| Formula | Space group | Method | Calculated band gap E_g [eV] | observed |
|---|---|---|---|---|
| orthorhombic Ag47 In1 S24 | No. 38 | r2SCANh | 1.37 | - |
| BeSnP2 | P-4m2 | an optimally tuned hybrid with spin-orbit coupling | 1.17 | - |
| Sr3GeO | Pnma | HSE06 | 0.75 | - |
| tetragonal As1 Cu1 Rb2 Se4 | No. 82 | HSE06 | 1.74 | - |
| triclinic As1 Ca1 O20 Si3 Y7 | No. 1 | HSE06 | 5.94 | - |
| monoclinic Br1 F2 In1 | No. 9 | G0W0 with spin-orbit coupling | 4.19 | - |
| monoclinic In2 P4 S12 Sr1 | No. 3 | HSE06 | 2.74 | - |
| triclinic F12 H12 N3 Na1 Sn4 | No. 1 | HSE06 | 4.86 | - |
| orthorhombic Ge2 Na2 Se5 | No. 63 | HSE06 | 2.61 | - |
| KB4CN3 | Pmm2 | r2SCAN | 1.87 | - |
| Ag13Zn2 | P-1 | r2SCAN | 0.00 | - |
| Pd8CuAg5Hg2 | P4/mmm | r2SCAN | 0.00 | - |
| Na3As | P63cm | r2SCAN+rVV10 | 0.66 | - |
| monoclinic Co2 Cu1 H1 O4 | No. 11 | r2SCAN | 1.19 | - |
| tetragonal Mg5 Se4 Te1 | No. 87 | HSE06 | 2.27 | - |
| Sc2O2Te | I4/mmm | HSE06 | 0.55 | - |
| orthorhombic Cu1 In2 Pt2 Sb1 Zr3 | No. 38 | r2SCAN | 0.00 | - |
| 4H-GaAs | P63mc | HSE06 | 1.45 | GaAs (sphalerite, F-43m): band gap 1.42 eV (298 K) |
| KLa4Zn2GeAsO5 | P21/m | HSE06 | 1.04 | - |
| rhombohedral Al7 Sb5 Te3 | No. 160 | HSE06 | 1.61 | - |
| monoclinic Be8 Ca1 N6 | No. 12 | r2SCANh | 3.75 | - |
| V5Cu4 | I4/mmm | r2SCAN | 0.00 | - |
| triclinic Bi2 O5 S1 | No. 1 | r2SCAN | 2.52 | - |
| orthorhombic stannous sulfate | No. 63 | r2SCAN | 3.13 | - |
| triclinic Ga15 O40 Pt1 Rh1 Sn7 | No. 1 | r2SCANh | 2.51 | - |
| RhPO4 | Cmcm | r2SCAN | 0.93 | - |
| triclinic Bi2 Cl1 Nb1 O5 | No. 2 | HSE06 | 3.58 | - |
| monoclinic Cd1 Cu2 Ge1 S3 Se1 | No. 8 | HSE06 | 1.41 | - |
| trigonal Ag1 Hg2 Nb3 O10 | No. 156 | HSEsol | 1.58 | - |
| cubic As27 B26 Ga1 | No. 216 | HSE06 | 1.74 | - |
| cubic Al1 Cu1 Se8 Zn6 | No. 216 | HSE06 | 1.69 | - |
| monoclinic H2 O8 Sr1 Te2 | No. 15 | HSE06 | 4.20 | - |